compound & case & functional & remark & E_bulk(parent crystal, same strain) − E_bulk(monoclinic P21/c, unstrained) [meV per cation] \\
\hline
a free-standing (011) film of 8 cation layers cut from polar orthorhombic (Pca21) Hf0.5Zr0.5O2 & polar axis c, Hf and Zr in alternate planes, at +1.5% biaxial strain, bare & r2SCAN on r2SCAN+rVV10 geometries & not checked against measurements & 65.7 \\